the Al–Te pair (neutral atoms, isolated) (ΔE = E_pair − ΣE_atom, lowest electronic state identified) was studied in scalar-relativistic MP2 (remark: not checked against measurements; less sure, as one determinant describes the pair poorly), where its pair interaction energy at an interatomic distance of 0.5 Å equals 1278.7 eV.

the Zn–Se pair (neutral atoms, isolated) (ΔE = E_pair − ΣE_atom, lowest electronic state identified) was studied in scalar-relativistic Hartree-Fock (remark: not checked against measurements), where its pair interaction energy at an interatomic distance of 0.6 Å equals 901.1 eV, its pair interaction energy at an interatomic distance of 0.7 Å equals 530.2 eV, its pair interaction energy at an interatomic distance of 0.8 Å equals 299.3 eV, its pair interaction energy at an interatomic distance of 0.9 Å equals 172.8 eV, its pair interaction energy at an interatomic distance of 1 Å equals 104.1 eV and its pair interaction energy at an interatomic distance of 1.1 Å equals 64.98 eV.

Within scalar-relativistic PBE0, the Be–La pair (neutral atoms, isolated) (ΔE = E_pair − ΣE_atom, lowest electronic state identified) (remark: not checked against measurements) is found to have a pair interaction energy at an interatomic distance of 1.5 Å of 6.703 eV, a pair interaction energy at an interatomic distance of 1.6 Å of 4.594 eV, a pair interaction energy at an interatomic distance of 1.8 Å of 2.080 eV, a pair interaction energy at an interatomic distance of 2 Å of 0.383 eV, a pair interaction energy at an interatomic distance of 2.2 Å of -0.522 eV and a pair interaction energy at an interatomic distance of 2.4 Å of -0.914 eV.

Within scalar-relativistic PBE0, the Ar–La pair (neutral atoms, isolated) (ΔE = E_pair − ΣE_atom, lowest electronic state identified) (remark: not checked against measurements) is found to have a pair interaction energy at an interatomic distance of 3.25 Å of 0.084 eV and a pair interaction energy at an interatomic distance of 3.5 Å of 0.051 eV.

the Kr–Sn pair (neutral atoms, isolated) (ΔE = E_pair − ΣE_atom, lowest electronic state identified) was studied in scalar-relativistic ωB97M-V (remark: not checked against measurements), where its pair interaction energy at an interatomic distance of 1.3 Å equals 68.08 eV, its pair interaction energy at an interatomic distance of 1.4 Å equals 47.34 eV, its pair interaction energy at an interatomic distance of 1.5 Å equals 32.99 eV, its pair interaction energy at an interatomic distance of 1.6 Å equals 22.99 eV, its pair interaction energy at an interatomic distance of 1.8 Å equals 11.15 eV and its pair interaction energy at an interatomic distance of 2 Å equals 5.384 eV.

Within scalar-relativistic MP2, the Na–Rh pair (neutral atoms, isolated) (ΔE = E_pair − ΣE_atom, lowest electronic state identified) (remark: not checked against measurements) is found to have a pair interaction energy at an interatomic distance of 0.7 Å of 320.2 eV, a pair interaction energy at an interatomic distance of 0.8 Å of 199.1 eV, a pair interaction energy at an interatomic distance of 0.9 Å of 127.1 eV, a pair interaction energy at an interatomic distance of 1 Å of 80.73 eV, a pair interaction energy at an interatomic distance of 1.1 Å of 50.69 eV and a pair interaction energy at an interatomic distance of 1.2 Å of 31.56 eV.

the Cs–W pair (neutral atoms, isolated) (ΔE = E_pair − ΣE_atom, lowest electronic state identified) was studied in scalar-relativistic CCSD(T) (remark: not checked against measurements; lacks spin-orbit coupling, which matters here), where its pair interaction energy at an interatomic distance of 1.2 Å equals 142.1 eV, its pair interaction energy at an interatomic distance of 1.3 Å equals 95.76 eV, its pair interaction energy at an interatomic distance of 1.4 Å equals 64.23 eV, its pair interaction energy at an interatomic distance of 1.5 Å equals 43.16 eV, its pair interaction energy at an interatomic distance of 1.6 Å equals 29.06 eV and its pair interaction energy at an interatomic distance of 1.8 Å equals 12.84 eV.

Within scalar-relativistic MP2, the Li–Kr pair (neutral atoms, isolated) (ΔE = E_pair − ΣE_atom, lowest electronic state identified) (remark: not checked against measurements) is found to have a pair interaction energy at an interatomic distance of 0.1 Å of 7567.5 eV, a pair interaction energy at an interatomic distance of 0.125 Å of 5254.7 eV, a pair interaction energy at an interatomic distance of 0.15 Å of 3806.6 eV, a pair interaction energy at an interatomic distance of 0.2 Å of 2182.1 eV, a pair interaction energy at an interatomic distance of 0.25 Å of 1377.5 eV and a pair interaction energy at an interatomic distance of 0.3 Å of 940.2 eV.

the Ar–Ta pair (neutral atoms, isolated) (ΔE = E_pair − ΣE_atom, lowest electronic state identified) was studied in scalar-relativistic LDA (remark: not checked against measurements; lacks spin-orbit coupling, which matters here), where its pair interaction energy at an interatomic distance of 2.8 Å equals -0.063 eV, its pair interaction energy at an interatomic distance of 3 Å equals -0.083 eV, its pair interaction energy at an interatomic distance of 3.25 Å equals -0.087 eV and its pair interaction energy at an interatomic distance of 3.5 Å equals -0.080 eV.

the Li–Fe pair (neutral atoms, isolated) (ΔE = E_pair − ΣE_atom, lowest electronic state identified) was studied in scalar-relativistic LDA (remark: not checked against measurements), where its pair interaction energy at an interatomic distance of 0.3 Å equals 702.4 eV, its pair interaction energy at an interatomic distance of 0.35 Å equals 473.8 eV, its pair interaction energy at an interatomic distance of 0.4 Å equals 331.5 eV, its pair interaction energy at an interatomic distance of 0.45 Å equals 239.5 eV, its pair interaction energy at an interatomic distance of 0.5 Å equals 177.6 eV and its pair interaction energy at an interatomic distance of 0.6 Å equals 102.1 eV.

Within scalar-relativistic LDA, the Ti–Mo pair (neutral atoms, isolated) (ΔE = E_pair − ΣE_atom, lowest electronic state identified) (remark: not checked against measurements) is found to have a pair interaction energy at an interatomic distance of 1.2 Å of 30.22 eV, a pair interaction energy at an interatomic distance of 1.3 Å of 14.66 eV, a pair interaction energy at an interatomic distance of 1.4 Å of 5.261 eV, a pair interaction energy at an interatomic distance of 1.5 Å of -0.092 eV, a pair interaction energy at an interatomic distance of 1.6 Å of -2.891 eV and a pair interaction energy at an interatomic distance of 1.8 Å of -4.885 eV.

Within scalar-relativistic Hartree-Fock, the O–Fe pair (neutral atoms, isolated) (ΔE = E_pair − ΣE_atom, lowest electronic state identified) (remark: not checked against measurements) is found to have a pair interaction energy at an interatomic distance of 0.9 Å of 41.18 eV, a pair interaction energy at an interatomic distance of 1 Å of 25.67 eV, a pair interaction energy at an interatomic distance of 1.1 Å of 15.05 eV, a pair interaction energy at an interatomic distance of 1.2 Å of 8.386 eV, a pair interaction energy at an interatomic distance of 1.3 Å of 4.355 eV and a pair interaction energy at an interatomic distance of 1.4 Å of 1.883 eV.

Within scalar-relativistic r2SCAN, a system of two uncharged K atoms in free space (ΔE = E_pair − ΣE_atom, lowest electronic state identified) (remark: not checked against measurements) is found to have a pair interaction energy at an interatomic distance of 1.8 Å of 7.467 eV, a pair interaction energy at an interatomic distance of 2 Å of 3.966 eV, a pair interaction energy at an interatomic distance of 2.2 Å of 2.175 eV, a pair interaction energy at an interatomic distance of 2.4 Å of 1.226 eV, a pair interaction energy at an interatomic distance of 2.6 Å of 0.679 eV and a pair interaction energy at an interatomic distance of 2.8 Å of 0.325 eV.

the Sn–Au pair (neutral atoms, isolated) (ΔE = E_pair − ΣE_atom, lowest electronic state identified) was studied in scalar-relativistic ωB97M-V (remark: not checked against measurements), where its pair interaction energy at an interatomic distance of 0.4 Å equals 8580.0 eV, its pair interaction energy at an interatomic distance of 0.45 Å equals 5981.8 eV, its pair interaction energy at an interatomic distance of 0.5 Å equals 4316.9 eV, its pair interaction energy at an interatomic distance of 0.6 Å equals 2411.5 eV, its pair interaction energy at an interatomic distance of 0.7 Å equals 1393.1 eV and its pair interaction energy at an interatomic distance of 0.8 Å equals 827.3 eV.

Within scalar-relativistic r2SCAN, the Ni–Y pair (neutral atoms, isolated) (ΔE = E_pair − ΣE_atom, lowest electronic state identified) (remark: not checked against measurements) is found to have a pair interaction energy at an interatomic distance of 0.6 Å of 979.3 eV, a pair interaction energy at an interatomic distance of 0.7 Å of 537.8 eV, a pair interaction energy at an interatomic distance of 0.8 Å of 298.7 eV, a pair interaction energy at an interatomic distance of 0.9 Å of 172.6 eV, a pair interaction energy at an interatomic distance of 1 Å of 102.6 eV and a pair interaction energy at an interatomic distance of 1.1 Å of 61.54 eV.

the B–Cd pair (neutral atoms, isolated) (ΔE = E_pair − ΣE_atom, lowest electronic state identified) was studied in scalar-relativistic CCSD(T) (remark: not checked against measurements), where its pair interaction energy at an interatomic distance of 0.9 Å equals 65.62 eV, its pair interaction energy at an interatomic distance of 1 Å equals 41.99 eV, its pair interaction energy at an interatomic distance of 1.1 Å equals 27.57 eV, its pair interaction energy at an interatomic distance of 1.2 Å equals 18.42 eV, its pair interaction energy at an interatomic distance of 1.3 Å equals 12.41 eV and its pair interaction energy at an interatomic distance of 1.4 Å equals 8.372 eV.